{"formula": "CuCdO2", "sg": "P3m1, trigonal", "case": "uniaxial [0001] strain of +1.6%", "xc": "DFT-PBEsol", "average transverse strain [%]": -0.714}
{"formula": "Pb7S4Se3", "sg": "R-3m, rhombohedral", "case": "uniaxial [0001] strain of +1.5%", "xc": "DFT-PBE", "average transverse strain [%]": -0.490}